WC gives Al₂BiNaO₆ (space group R3, no. 146) an effective mass of electrons of 0.35 m₀.